Calculated properties

Within TASK, interstitial H near the interface of HfO2/SiO2 on Si0.75Ge0.25(001) strained to Si (0.3 Å into the amorphous SiO2 from interface 4, the lower (001) face of Si0.75Ge0.25 against SiO2, bonded to 1 O at charge +1, bonded to 1 Si at charge -1) (remark: one site in one model; one charge is only metastable; not converged with the cell's size; its depth differs with its charge; the same calculation in HSE06 missed its lab check) is found to have a +1/-1 CTL relative to the Si<sub>0.75</sub>Ge<sub>0.25</sub> VBM of -0.24 eV.
an O vacancy near the interface of SiO<sub>2</sub> on Si<sub>0.75</sub>Ge<sub>0.25</sub>(110) at the in-plane lattice constant of Si (layer: amorphous SiO<sub>2</sub>, distance from interface 1: 2.4 Å, bonded atoms: 2 Si) was studied in DFT-HSE06 (remark: one site in one model; a metastable level; not converged with the cell's size; this method missed its lab check), where its +2/+1 CTL relative to the Si<sub>0.75</sub>Ge<sub>0.25</sub> VBM equals 0.16 eV, its (+2/+1) charge transition level below the CBM of Si<sub>0.75</sub>Ge<sub>0.25</sub> equals 0.73 eV, its (+2/+1) charge transition level above the VBM of amorphous SiO<sub>2</sub> equals 3.97 eV and its thermodynamic transition level (+2/+1), energy below the conduction band minimum of amorphous SiO<sub>2</sub> equals 3.50 eV.
B on Si's site with added H near the interface of pseudomorphic Si0.75Ge0.25 on Si(001) (0.7 Å on the silicon side of interface no. 1) was studied in HISS (remark: one site in one model; a metastable level in HSE06; the passivant doesn't stay bonded at the defect; the same calculation in HSE06 missed its lab check), where its -1/-2 CTL relative to the Si<sub>0.75</sub>Ge<sub>0.25</sub> VBM equals 0.68 eV.